First-principles data

Task: estimate the DFT-PBEsol result for Mg5Sn3Se8 in R-3m.
Answer: lowest optical phonon at the zone centre (negative if imaginary) 53.65 cm⁻¹

Q: What does BEEF-vdW give for trigonal BaCaAg2As2 in P-3m1 (+1% biaxial strain in the (11-20) plane)?
A: The lowest optical phonon at the zone centre (negative if imaginary) is 38.97 cm⁻¹.

Task: estimate the DFT-PBEsol result for trigonal SrRu2O6 in P-31m.
Answer: lowest optical phonon at the zone centre (negative if imaginary) 105.0 cm⁻¹

Q: What does MACE-MPA-0 (machine-learned potential) give for L12 Pt3Ni in Pm-3m (+6.75% shear strain between [110] and [001])?
A: The lowest optical phonon at the zone centre (negative if imaginary) is 101.1 cm⁻¹.

Q: What does vdW-DF2 give for CoAsS4 in C2/m?
A: The lowest optical phonon at the zone centre (negative if imaginary) is 109.5 cm⁻¹.

Q: What does DFT-PBEsol give for AgZrPd2 in P4/mmm?
A: The lowest optical phonon at the zone centre (negative if imaginary) is 117.5 cm⁻¹.

Q: What does DFT-PBEsol give for moganite (silica) in C2/c (-1.5% biaxial strain in the (100) plane)?
A: The lowest optical phonon at the zone centre (negative if imaginary) is 61.68 cm⁻¹, the mean electronic relative permittivity is 2.510 and the long-wavelength refractive index (mean over directions) is 1.584.
Experimentally, unstrained SiO2 (amorphous) has an electronic permittivity of 2.13 and a refractive index of 1.458 (fibre core).

Task: estimate the HSEsol result for B33 NiTi in Cmcm (-1.5% biaxial strain in the (001) plane).
Answer: lowest optical phonon at the zone centre (negative if imaginary) 172.3 cm⁻¹

Q: What does DFT-r2SCAN give for cubic MnFeIn2 in Fm-3m?
A: The lowest optical phonon at the zone centre (negative if imaginary) is 113.9 cm⁻¹.

Q: What does DFT-r2SCAN give for NiB in Cmcm (+4.5% shear strain between [100] and [010])?
A: The lowest optical phonon at the zone centre (negative if imaginary) is 205.4 cm⁻¹.

Task: estimate the DFT-PBEsol result for tetragonal WPt3In2 in P4/mmm (on the lattice of WNi3In2).
Answer: lowest optical phonon at the zone centre (negative if imaginary) 81.89 cm⁻¹

Task: estimate the PET-MAD-S 1.6 (machine-learned potential) result for tetragonal W5Ti3 in P-4m2.
Answer: lowest optical phonon at the zone centre (negative if imaginary) 90.49 cm⁻¹

Q: What does Stillinger-Weber (force field) give for rhombohedral CdHg3SeTe3 in R3m?
A: The lowest optical phonon at the zone centre (negative if imaginary) is 54.86 cm⁻¹.

Task: estimate the PET-OMat-S (machine-learned potential) result for tetragonal Nb2FePtSn2 in I-42d (+1.5% biaxial strain in the (100) plane).
Answer: lowest optical phonon at the zone centre (negative if imaginary) 86.91 cm⁻¹

Q: What does DFT-PBEsol give for tetragonal Ti2ZnIn in P4/mmm?
A: The lowest optical phonon at the zone centre (negative if imaginary) is 145.3 cm⁻¹.

Task: estimate the PET-OMat-S (machine-learned potential) result for chalcopyrite AuInTe2 (on the lattice of AgInTe2).
Answer: lowest optical phonon at the zone centre (negative if imaginary) 13.38 cm⁻¹